Simulation summary

formula  space group  system  method  remark  defect formation energy [eV]
Ge1 Sc2 Se2 Te2  R3m  neutral V_Te defect (next to 3 Ge), 28-atom supercell, referenced to the pure elements  DFT (LDA)  doubtful: it includes the strain energy of another functional's geometry  2.3
Be1 Cd1 P4 Si2  I4̄  neutral V_Cd defect, 32-atom supercell, referenced to the pure elements  DFT (r2SCAN)  doubtful: it includes the strain energy of another functional's geometry  3.0
Hf1 Se2 Te2 Ti1  P3m1  neutral Ti_Hf defect, 24-atom supercell, referenced to the pure elements  DFT (LDA)  doubtful: it includes the strain energy of another functional's geometry  0.5
Ga3 In3 Lu1 Mg1  P4̄m2  neutral V_Mg defect, 32-atom supercell, referenced to the pure elements  PET-MAD-S 1.6 (machine-learned potential)  -  0.4
Ge3 N8 Sn3  R3̄m  neutral Nᵢ defect, 28-atom supercell, referenced to the pure elements  DFT-PBEsol  -  3.3
Ge1 Si1 Sn2  R3m  neutral Si_Ge defect, 28-atom supercell, referenced to the pure elements  MACE-MPA-0 (machine-learned potential)  -  0.3
MnB2  P6/mmm  neutral C interstitial, 24-atom cell, B-rich  DFT (r2SCAN)  not the ground state; doubtful: it includes the strain energy of another functional's geometry  5.8
Ge3 N4  P31c  neutral V_Ge defect (site 2 of 2), N-rich case, periodic cell with 28 atoms  DFT-PBE  doubtful: it includes the strain energy of another functional's geometry  8.1